At the PBEsol on r²SCAN geometries level, dissolved Zn in Ti5Si3 [P63/mcm] (rich limits set by the pure elements or spontaneous vacancies, ignoring other compounds) (remark: the same calculation in r2SCAN missed its lab check) shows an equilibrium E_a for Ti-vacancy-assisted diffusion from the ground-state site, Ti-rich of 7.33 eV and an equilibrium activation energy Q for diffusion via Ti vacancies in the Si-rich limit, measured from its lowest-energy site of 3.97 eV.

At the RPBE on r²SCAN geometries level, Co dissolved in titanium diboride [P6/mmm] (element-rich limits at μ_i = μ_i(pure element) or where a vacancy formation energy reaches zero, other compounds neglected) (remark: the same calculation in r2SCAN missed its lab check; may not be converged with the cell's size; this route is in doubt) shows an equilibrium E_a for Ti-vacancy-assisted diffusion from the ground-state site, Ti-rich of 11.57 eV and an equilibrium activation energy Q for diffusion via Ti vacancies in the B-rich limit, measured from its lowest-energy site of 6.46 eV.

According to PBEsol on r²SCAN geometries, dissolved W in Ti2N [P42/mnm] (rich limits set by the pure elements or spontaneous vacancies, ignoring other compounds) (remark: the same calculation in r2SCAN missed its lab check) has an equilibrium E_a for Ti-vacancy-assisted diffusion from the ground-state site, Ti-rich of 7.42 eV and an equilibrium activation energy Q for diffusion via Ti vacancies in the N-rich limit, measured from its lowest-energy site of 5.21 eV.

According to r2SCAN, Co dissolved in titanium carbide [Fm-3m] (element-rich limits at μ_i = μ_i(pure element) or where a vacancy formation energy reaches zero, other compounds neglected) (remark: this method missed its lab check; this route is in doubt) has an equilibrium E_a for Ti-vacancy-assisted diffusion from the ground-state site, Ti-rich of 9.87 eV, an equilibrium activation energy Q for diffusion via C vacancies in the Ti-rich limit, measured from its lowest-energy site of 2.49 eV, an equilibrium activation energy Q for diffusion via Ti vacancies in the C-rich limit, measured from its lowest-energy site of 9.07 eV and an equilibrium E_a for C-vacancy-assisted diffusion from the ground-state site, C-rich of 4.88 eV.

At the optB86b-vdW on r²SCAN geometries level, dissolved W in TiN [Fm-3m] (rich limits set by the pure elements or spontaneous vacancies, ignoring other compounds) (remark: the same calculation in r2SCAN missed its lab check) shows an equilibrium E_a for Ti-vacancy-assisted diffusion from the ground-state site, Ti-rich of 6.73 eV and an equilibrium activation energy Q for diffusion via Ti vacancies in the N-rich limit, measured from its lowest-energy site of 4.22 eV.

At the RPBE on r²SCAN geometries level, dissolved Ag in TiSi2 [Fddd] (rich limits set by the pure elements or spontaneous vacancies, ignoring other compounds) (remark: the same calculation in r2SCAN missed its lab check; this route is in doubt) shows an equilibrium E_a for Ti-vacancy-assisted diffusion from the ground-state site, Ti-rich of 9.25 eV and an equilibrium activation energy Q for diffusion via Ti vacancies in the Si-rich limit, measured from its lowest-energy site of 5.77 eV.